Simulation summary

[r2SCAN on HSE06 geometries] BN (F-43m), Be_{B}-Be_{B} pair, charge -1, spin 1/2, about C2v symmetry, nucleus: B with 4 N at 1.55 to 1.58 Å, 3.96 Å from the atom with the most spin, mean of 2 alike: quadrupole coupling eQVzz/h of ¹¹B = -0.32 MHz, net spin on the atom (in its Voronoi cell) = 0.005 electrons